Task: estimate the r2SCAN with HSE06 band edges result for a N substitutional on Se (N_Se) in Ca₅SeS₄ (C2/m).
Answer: PL band width W(300 K) for electron capture by the 0 state 0.52 eV

Q: What does DD-RSH-CAM give for interstitial Cr in ceria (CeO2) (Fm-3m)?
A: The PL band width W(300 K) for electron capture by the +4 state is 0.76 eV.